Computed values

| Formula | Symmetry | Case | Method | Remark | Result |
|---|---|---|---|---|---|
| O atom occupying the N lattice site of a freestanding h-BN single layer | - | - | dielectric-dependent range-separated hybrid r²SCAN | such values missed their lab check | (+/0) thermodynamic transition level above the valence band edge 5.17 eV; ε(+1/0) − E_vac -2.68 eV |
| zinc-blende ZnSe | F-43m | H on Se's site | DD-RSH-CAM | this method missed its lab check | (+/-) thermodynamic transition level above the valence band edge 2.36 eV; (+/-) thermodynamic transition level below the conduction band edge 0.72 eV |